## monoclinic HfO2, W(Hf)-Ca(Hf) pair, charge +1, spin 1/2, about C1 symmetry, nucleus: O with 3 Hf at 2.04 to 2.19 Å, 2.8 Å from the atom with the most spin
r2SCAN on HSE06 geometries results
remark: this charge is never the stable one; the sign means little, as η is near 1
quadrupole coupling eQVzz/h of ¹⁷O: -1.50 MHz